Calculated properties

At the HISS level, the cesium lead fluoride Cs2PbF6 in P-3m1 shows a calculated band gap of 7.05 eV.
According to r2SCAN+rVV10, Ge2S3Se in Pm (+1% biaxial strain in the (100) plane) has a calculated smallest direct gap of 0.670 eV.
At the PBEsol level, Cu2GeSeTe2 in Cmc2_1 shows a bulk modulus of 61 GPa.
According to r2SCAN, In3AlBi4 in R3m has a density of 6.783 g/cm³, a mean distance to the nearest neighbour of 2.859 Å, a lattice constant a of 4.711 Å, a lattice constant c of 46.14 Å and a mean distance from the Bi site to its 4 nearest neighbours of 2.885 Å.
At the HSE12s level, Ga6AsP3Sb2 in P1 shows a calculated smallest direct gap of 1.379 eV.
At the HSE06 level, C15 TaV2 in Fd-3m (-1% uniaxial strain along [110]) shows a density of states within about 0.2 eV of the Fermi level of 1.192 states/eV per atom and a uniaxial stress, positive in tension of -0.018 GPa.
At the HSE12 level, the barium nickel phosphide BaNi2P2 in I4/mmm (biaxial ε∥ = +2.4%, (001) plane) shows a density of states within about 0.2 eV of the Fermi level of 0.439 states/eV per atom, an energy relative to the unstrained cell of 11.61 meV/atom and a mean in-plane stress, positive in tension of 4.038 GPa.
At the HSEsol level, LiNbIrIn in F-43m shows a calculated smallest direct gap of 1.606 eV.
According to PBEsol, ZnSnF6 in R-3 (+3% biaxial strain in the (0001) plane, other dimensions held) has a calculated band gap of 3.69 eV.
According to PBEsol, wurtzite MgTe in P63mc (+4.5% shear strain between [11-20] and [1-100]) has an energy relative to the unstrained cell of 2.288 meV/atom and a shear stress of 0.489 GPa.
According to HSE06+D3(BJ), Ti3Te5Se in R3 has a density of states within about 0.2 eV of the Fermi level of 0.294 states/eV per atom.
At the PET-MAD-S 1.6 (machine-learned potential) level, the cadmium lead fluoride CdPbF6 in R-3 (biaxial ε∥ = +1.5%, (0001) plane) (remark: without LO-TO splitting) shows a highest zone-center phonon frequency of 548 cm-1.
According to HSE06+D3(BJ), HfSH2 in R-3m has a calculated smallest direct gap of 1.714 eV.
At the SevenNet-l3i5+D3(BJ) (machine-learned potential) level, ordered InSiTe1.5S1.5 in Cm shows a formation energy of -0.45 eV/atom.
At the r2SCAN+rVV10 level, SrGe2Cl6 in C2/m shows a formation energy of -1.53 eV/atom.
According to r2SCAN, GaAlIn2NAs3 in Pmm2 (remark: without LO-TO splitting) has a highest zone-center phonon frequency of 506 cm-1.
According to PBEsol+D3, AuAlSeTe in I212121 has a calculated band gap of 0.19 eV.
According to HSE06, the V-Pd compound VPd in P2/m has a calculated band gap of 0.00 eV.
According to r2SCAN, AgIr7 in P4/mmm has a density of states within about 0.2 eV of the Fermi level of 0.839 states/eV per atom.
As measured, Ni2P (P-62m) has a band gap of 0 eV (metallic, no gap). At the HSE06 level, the nickel phosphide Ni2P in Fm-3m shows a calculated band gap of 0.00 eV.
According to LDA, the Sc-Zr-Ir compound ScZrIr2 in Fm-3m has a volume of 16.5 Å³/atom.
According to rSCAN, RuRh3 in Pm-3m (remark: doubtful: it includes the strain energy of another functional's geometry) has an energy of mixing from Rh and Ru in the Fm-3m structure of 9.402 meV/atom.
According to HSEsol, FrCs3Cl4 in Cmmm has a lowest optical phonon at the zone centre (negative if imaginary) of 27.83 cm⁻¹.
According to r2SCAN, the scandium copper gallium oxide ScCu3Ga2O6 in P-3m1 has a volume of 11.5 Å³/atom.
At the rVV10 level, the hafnium titanium telluride Hf2TiTe6 in P-3m1 shows a formation energy of -0.71 eV/atom.
According to TASK, ordered Cd0.5Hg0.25Zn0.25Se in Cm has a calculated band gap of 1.39 eV.
At the PBEsol level, AlB2P3 in P3m1 (under 10 GPa) shows a lattice constant a of 3.255 Å, a lattice constant c of 17.15 Å, a density of 2.988 g/cm³, a mean distance to the nearest neighbour of 1.989 Å, a shortest distance from B to its first shell of neighbours of 1.924 Å and a longest distance from B to its first shell of neighbours of 1.979 Å.
At the HSE06 level, LuFCl2 in C2/c shows a calculated band gap of 6.42 eV.
At the LDA level, the titanium tantalum tungsten nitride Ti2TaWN4 in I4/mmm shows a density of states within about 0.2 eV of the Fermi level of 0.470 states/eV per atom.
At the OFR2 level, the Fe-Au compound FeAu in P4/nmm shows a net magnetic moment of 1.35 μB/atom.
According to HSE06, Mg2Hg4Se5S in Cm (biaxial ε∥ = +0.75%, (100) plane) has a lowest optical phonon at the zone centre (negative if imaginary) of 27.04 cm⁻¹.
At the PET-OMAD-S (machine-learned potential) level, Mg3Hf3Ir3In2Ga in Imm2 shows a bulk modulus of 142 GPa.